GaBP2 (I-42d)
functional: r²SCAN
cell volume per atom: 15 Å3/atom

Sc₂CO (R3̄m, #166)
functional: HSE06 with spin-orbit coupling where it matters, over all directions
electron band mass: 0.25 m0